Computed values

tetragonal U3Si (triuranium silicide) (I4/mmm), C2/m symmetry prior to optimization; DFT-PBEsol; density: 16.76 g/cm³; mean distance to the nearest neighbour: 2.837 Å; lattice constant a: 5.924 Å; lattice constant c: 8.379 Å; shortest distance from U to another atom: 2.762 Å; vs lab value: U3Si (D0c type, I4/mcm): density = 15.3 g/cm³
trigonal CdO3Zn2 (P3m1); DFT-PBEsol; density: 6.115 g/cm³; mean distance to the nearest neighbour: 2.011 Å; lattice constant a: 3.309 Å; lattice constant c: 16.68 Å; mean distance from the O site to its 4 nearest neighbours: 2.052 Å
monoclinic Hf5Rh (C2/m); DFT-r2SCAN; density: 13.50 g/cm³; mean distance to the nearest neighbour: 2.835 Å; lattice constant a: 10.76 Å; lattice constant b: 3.284 Å; lattice constant c: 7.378 Å; β of the conventional cell: 110.1 °
Ni9AuSb2 (P4/mmm); DFT-r2SCAN; density: 10.74 g/cm³; mean distance to the nearest neighbour: 2.577 Å; lattice constant a: 3.680 Å; lattice constant c: 11.06 Å; mean distance from the Sb site to its 12 nearest neighbours: 2.604 Å
monoclinic As2BiNi2Sb (P2_1); DFT-r2SCAN; density: 8.846 g/cm³; mean distance to the nearest neighbour: 2.473 Å; lattice constant a: 6.073 Å; lattice constant b: 6.084 Å; lattice constant c: 6.078 Å; β of the conventional cell: 91.42 °
tetragonal Co4FeMn4Pt (P4mm); DFT-r2SCAN; density: 9.674 g/cm³; mean distance to the nearest neighbour: 2.493 Å; lattice constant a: 2.861 Å; lattice constant c: 14.82 Å; mean distance from the Co site to its first shell of neighbours: 2.615 Å
rhombohedral F6PbRh (R-3); DFT-r2SCAN; density: 5.847 g/cm³; mean distance to the nearest neighbour: 1.989 Å; lattice constant a: 5.251 Å; lattice constant c: 15.13 Å; mean distance from the Pb site to its 6 nearest neighbours: 2.451 Å
orthorhombic CuMn4Pt2Zn (C222); DFT-r2SCAN; density: 10.93 g/cm³; mean distance to the nearest neighbour: 2.665 Å; lattice constant a: 5.351 Å; lattice constant b: 7.833 Å; lattice constant c: 5.355 Å; mean distance from the Zn site to its 12 nearest neighbours: 2.711 Å
rhombohedral Al2W5 (R-3m); DFT-r2SCAN; density: 14.82 g/cm³; mean distance to the nearest neighbour: 2.643 Å; lattice constant a: 4.461 Å; lattice constant c: 18.98 Å; mean distance from the Al site to its 8 nearest neighbours: 2.750 Å
Ba2MgMoO6 (P4/mmm), P4/mmm order with 33% unlike pairs; DFT-r2SCAN; density: 6.030 g/cm³; mean distance to the nearest neighbour: 2.104 Å
monoclinic BeCdHg4Te8Zn2 (Cm); DFT-r2SCAN; density: 6.737 g/cm³; mean distance to the nearest neighbour: 2.698 Å; lattice constant a: 30.53 Å; lattice constant b: 4.465 Å; lattice constant c: 7.755 Å; β of the conventional cell: 104.6 °
Zr4Ti4Ag3Hg (I4mm); DFT-r2SCAN; density: 7.712 g/cm³; mean distance to the nearest neighbour: 2.868 Å; lattice constant a: 4.971 Å; lattice constant c: 18.83 Å; mean distance from the Hg site to its 14 nearest neighbours: 3.149 Å